{"formula": "MgAgCl3", "sg": "P21/m", "xc": "LDA", "remark": "doubtful: it includes the strain energy of another functional's geometry", "energy relative to the R-3 phase [meV/atom]": 12.29}
{"formula": "Ba2LuBiO6", "sg": "Fm-3m", "xc": "PBEsol+D3(BJ)", "energy relative to the R-3 phase [meV/atom]": 8.75}
{"formula": "HgMoF6", "sg": "P63/mmc", "xc": "vdW-DF2", "energy relative to the R-3 phase [meV/atom]": 1.36}